Simulation summary

Task: estimate the rVV10 result for GeZr3C3Sn (space group Pmm2).
Answer: formation energy 0.0 eV/atom

Task: estimate the BLYP result for InCuNiNb (space group F-43m).
Answer: bulk modulus 149 GPa

Q: What does GGA-PBEsol give for Ga2NAs (space group P-4m2) (+4.5% shear strain between [110] and [001]) (remark: without LO-TO splitting)?
A: The highest zone-center phonon is 510 cm-1.

Q: What does HSE give for Fe2CaI6 (space group C2/m) (lattice fixed to that of PbFe2I6)?
A: The calculated band gap is 2.9 eV.

Q: What does r²SCAN give for ordered Ba0.2Ca0.8Te (space group C2/m) (remark: without LO-TO splitting)?
A: The highest zone-center phonon is 194 cm-1.

Task: estimate the HSE12s result for Sc2CuAl3 (space group Cm).
Answer: calculated band gap 0.0 eV

Q: What does GGA-PBEsol give for bismuth sulphide (Bi2S3) (space group R-3c) (+1.6% uniaxial strain parallel to [0001]) (remark: without LO-TO splitting)?
A: The highest zone-center phonon is 284 cm-1.

Q: What does PBEsol on HSE06 bands with spin–orbit coupling give for TiSiC2 (space group P-4m2) (at 4.5 GPa)?
A: The hole mobility at 300 K (mean over directions) is 252.4 cm²/(V s), the hole mobility at 300 K (in the basal plane) is 154.3 cm²/(V s) and the hole mobility at 300 K (along c) is 448.6 cm²/(V s).

Task: estimate the SevenNet-0 (machine-learned potential) result for BiLi2Cs (space group Pmmn).
Answer: formation energy -0.5 eV/atom

Q: What does HSE12s+SOC give for BiFeLa3 (space group R3m) (biaxially strained by +1% in the (0001) plane)?
A: The density of states within about 0.2 eV of the Fermi level is 0.670 states/eV per atom, the energy relative to the unstrained cell is 2.101 meV/atom and the mean in-plane stress, positive in tension is 1.024 GPa.

Q: What does r²SCAN give for Ag2Ba2AsSb (space group P-6m2)?
A: The volume is 30 Å³/atom.

Task: estimate the vdW-DF2 result for CoC2N2SeS (space group Cm) (remark: doubtful).
Answer: formation energy 0.0 eV/atom

Task: estimate the GGA-PBEsol result for Hg2CdMg3Se6 (space group C2/m) (lattice fixed to that of Mg3CdHg2S6).
Answer: calculated smallest direct gap 1.308 eV

Q: What does DFT-LDA give for TaAg2Cu3 (space group P4mm) (at 4 GPa)?
A: The density of states within about 0.2 eV of the Fermi level is 0.502 states/eV per atom.

Task: estimate the r²SCAN result for Pt6NbTi (space group P4/mmm) (lattice fixed to that of TiNbRu6).
Answer: calculated band gap 0.0 eV

Task: estimate the rVV10 result for V2WTaS8 (space group P3m1).
Answer: calculated band gap 0.0 eV